Simulation summary

At the r2SCAN level, sodium yttrium aluminum carbide (NaY₂Al₇C₇) [R3m, #160] shows a magnetization M of 0.00 μ_B/atom.
At the r2SCAN+rVV10 level, magnesium cadmium zinc selenide (MgCdZn₃Se₅) [R3m, #160] shows a magnetization M of 0.00 μ_B/atom.
According to HSE06, Be₂SiO₄ (beryllium orthosilicate) [R3̄, #148] has a magnetization M of 0.00 μ_B/atom.
According to r2SCAN+rVV10, Hg₃Sb₂O₂F₁₂ [R3̄m, #166] has a magnetization M of 0.00 μ_B/atom.
At the optB86b-vdW level, Ga₃Te₂S [Cmcm, #63] shows a magnetization M of 0.00 μ_B/atom.
At the PBEsol level, Na2SiO3 [Cmc21] shows a magnetization M of 0.00 μ_B/atom.
At the r2SCANh level, Ca8HgGe15O40 [Pm] shows a magnetization M of 0.00 μ_B/atom.
At the PBEsol level, intermetallic WFe₂Be₃ [P6/mmm, #191] shows a magnetization M of 0.00 μ_B/atom.
At the r2SCAN level, HfTaCN [P6₃mc, #186] shows a magnetization M of 0.00 μ_B/atom.
According to r2SCAN+rVV10, La2TeS2 [P-3m1] has a magnetization M of 0.00 μ_B/atom.
At the r2SCAN+rVV10 level, ZnSe [P-3m1] shows a magnetization M of 0.00 μ_B/atom.
At the r2SCAN level, intermetallic Ti₃Sn [Fm3̄m, #225] shows a magnetization M of 0.48 μ_B/atom.
At the r2SCAN level, (NH₄)₃KSn₄F₁₂ [R3, #146] shows a magnetization M of 0.00 μ_B/atom.
At the r2SCAN level, molybdenum nitride (Mo₃N₂) [R3̄m, #166] shows a magnetization M of 0.00 μ_B/atom.
According to r2SCAN, lanthanum nickel selenide (La₂Ni₂Se) [Cmmm, #65] has a magnetization M of 0.00 μ_B/atom.
At the r2SCAN level, indium gallium aluminum oxide (InGa₂AlO₆) [C2/m, #12] shows a magnetization M of 0.00 μ_B/atom.
According to r2SCAN, Nb18N19 [P-4m2] has a magnetization M of 0.00 μ_B/atom.
According to r2SCAN, Si2ON2 [Ima2] has a magnetization M of 0.00 μ_B/atom.
According to HSE06, sodium gold vanadium chloride (Na₂₄AuV₇Cl₄₈) [C2/m, #12] has a magnetization M of 0.03 μ_B/atom.
According to LDA, scandium tungsten nitride (Sc₆WN₈) [Fm3̄m, #225] has a magnetization M of 0.00 μ_B/atom.
According to r2SCAN, Sc3ZrGaSi2Te [Cmcm] has a magnetization M of 0.00 μ_B/atom.
At the r2SCAN+rVV10 level, indium niobium telluride (InNbTe₂) [P6̄m2, #187] shows a magnetization M of 0.00 μ_B/atom.
At the r2SCAN level, manganese titanium oxide (MnTi₇O₁₆) [P1̄, #2] (remark: the magnetic order is undecided) shows a magnetization M of 0.12 μ_B/atom.
At the r2SCAN+rVV10 level, sodium gallium telluride (NaGa₃Te₅) [P2₁3, #198] shows a magnetization M of 0.00 μ_B/atom.
At the r2SCAN level, silver indium iodide (AgInI₂) [I4/mcm, #140] shows a magnetization M of 0.00 μ_B/atom.
According to r2SCAN+rVV10, Hf₆Be₂PbSi₄Te₂ [Cmmm, #65] has a magnetization M of 0.00 μ_B/atom.
According to r2SCAN+rVV10, potassium lanthanum telluride (KLa₂Te₃) [Immm, #71] has a magnetization M of 0.00 μ_B/atom.
According to HSEsol, LiTaO2 [P63/mmc] has a magnetization M of 0.00 μ_B/atom.
At the HSE06 level, Ga₂(CO₃)₃ [R3̄c, #167] shows a magnetization M of 0.00 μ_B/atom.
At the r2SCAN level, barium gallium oxide (BaGa₄O₇) [P6₃/m, #176] shows a magnetization M of 0.00 μ_B/atom.
According to r2SCAN, intermetallic Er₃PdCu [R3, #146] (remark: 4f moments left out) has a magnetization M of 0.00 μ_B/atom.
According to r2SCAN, Ni6ZnAl [Fm-3m] has a magnetization M of 0.29 μ_B/atom.